Simulation summary

G0W0@HSE06 run on 2-MnP4 in P-1, on the r2SCAN structure finished: calculated band gap = 1.1 eV; vs lab value: MnP4 (monoclinic 8-layer (8L), C2/c): band gap = 0.28 eV (single crystal, thermal gap, twice the resistivity activation energy, resistivity vs temperature)
DFT-r2SCAN run on RaSr2OsO8 in P2/m, 189Os Mössbauer spectrum finished: quadrupole coupling (Os) = 7.99 mm/s, field gradient Vzz (Os) = 11.2 ×10²¹ V/m², field gradient's asymmetry (Os) = 0.16
r2SCAN+rVV10 run on Sn2TeSe in R-3m, 119Sn Mössbauer spectrum finished: field gradient Vzz (Sn) = -0.142 ×10²¹ V/m²
DFT-r2SCAN run on AlSc3O6 in R-3 finished: electron polaron mass = 10 m_e